Computed values

Q: What does r²SCAN+rVV10 give for wurtzite GaN alloyed with Dy at 4.17% of the cation sites (no applied stress, one quasirandom Ga46Dy2N48 supercell, lowest-energy route found for polarity inversion of 48 f.u., path unconstrained) (remark: not checked against measurements)?
A: The switching barrier Eb is 112.5 meV per formula unit.

Task: estimate the r²SCAN+rVV10 result for polar orthorhombic HfO2 (space group 29) with cation-site Sc at 6.25% and compensating O vacancies on 1.56% of the O sublattice ((001)-oriented film at 0% epitaxial strain, biaxial, one Hf30Sc2O63 special quasirandom structure, uniform switching in which polar layers become spacers and vice versa) (remark: not checked against measurements).
Answer: switching barrier Eb 70.2 meV per formula unit, energy difference between the reversed and initial states at fixed dopant positions 11.9 meV per formula unit and half of the polarisation reversal 2P_s along the c-axis 50.4 μC/cm2